| compound | system | method | remark | energy to press the molecule through the layer, relative to the gas [eV] |
|---|---|---|---|---|
| SiH2I2 adsorbed on Co/Si-terminated CoSi(100) precovered with 8.5 Cl per nm² | 1.17 nm² cell | rev-vdW-DF2 | a rough estimate, and no saddle | 0.95 |
| adsorbed MoBr4 on the Si-terminated tetragonal-phase MoSi2(112) slab with a preadsorbed CH3 coverage of 6.5 nm⁻² | 1.24 nm² cell | optB88-vdW//rev-vdW-DF2 | the layer has a lower arrangement that the search missed; may include a further rebuilding of the surface; a rough estimate, and no saddle; the path's top lies elsewhere | 0.33 |
| Al(C2H5)3 adsorbed on Al-terminated θ-CuAl2(001) precovered with 3.3 (Cp) per nm² | 1.83 nm² cell | rev-vdW-DF2 | a rough estimate, and no saddle; the path's top lies elsewhere | 0.88 |
| I-precovered (5.9 atoms/nm²), Si-terminated C54-TiSi2(111) with adsorbed Ti(CH3)Cl3 | 1.36 nm² cell | rev-vdW-DF2 | the layer has a lower arrangement that the search missed; a rough estimate, and no saddle; the path's top lies elsewhere | 0.65 |
| Ni(CH2CHCH2)2 adsorbed on Si-terminated NiSi2(111) precovered with 7.8 Cl per nm² | 1.15 nm² cell | r2SCAN+rVV10//rev-vdW-DF2 | a rough estimate, and no saddle; the path's top lies elsewhere | 1.57 |
| AlCl3* on Al/Ni-terminated NiAl(110) precovered with 8.5 CO/nm² | 0.94 nm² cell | RPBE//rev-vdW-DF2 | a rough estimate, and no saddle; the path's top lies elsewhere | 2.76 |